Calculated properties

PtTeCl<sub>2</sub>, point defect Te<sub>Pt</sub><sup>0</sup> in a sheet, 32-atom supercell by DFT (PBEsol) -> ionization energy 6.82 eV
calcium chloride (CaCl<sub>2</sub>), film, in (101) orientation,, roughly 14 angstroms thick by TM -> ionization energy 7.28 eV
CdSn4Te5 (space group I4), (110) surface, 7.0 Å film by HSE06 hybrid DFT -> ionization energy 4.56 eV
(100) tetragonal YInV<sub>2</sub>O<sub>8</sub> surface (space group I-4m2), 10.5 Å thick film by r2SCAN meta-GGA -> ionization energy 7.66 eV
Yb2OS2 (space group P21/c), (010) surface, 10.0 Å film by r2SCAN meta-GGA (remark: 4f levels left out) -> ionization energy 6.06 eV
(10-10) rhombohedral LiOsF<sub>6</sub> surface (space group R-3), 4.6 Å thick film by HSE06 hybrid DFT -> ionization energy 9.24 eV
(010) orthorhombic HgZn<sub>4</sub>S<sub>3</sub>Se<sub>2</sub> surface (space group Imm2), 7.9 Å thick film by HISS+SOC -> ionization energy 6.63 eV
trigonal barium metatantalate (BaTa<sub>2</sub>O<sub>6</sub>) (space group P-31m), (11-20) surface plane, 10.7 Å thick film by r2SCAN meta-GGA -> ionization energy 7.42 eV
(11-20) rhombohedral Mg<sub>2</sub>Cd<sub>3</sub>STe<sub>4</sub> surface (space group R3m), 6.7 Å thick film by HISS -> ionization energy 6.19 eV
monoclinic MoReS<sub>4</sub> (space group Cm), isolated sheet, 2-layer by HSE06+D3(BJ) (remark: doubtful) -> ionization energy 5.16 eV
FrZnI3 (space group Cmc21), (010) surface, 14.7 Å film by DFT (PBEsol) -> ionization energy 5.86 eV
(11-20) rhombohedral InGa<sub>4</sub>As<sub>2</sub>Sb<sub>3</sub> surface (space group R3m), 4.3 Å thick film by HSE06 hybrid DFT -> ionization energy 5.36 eV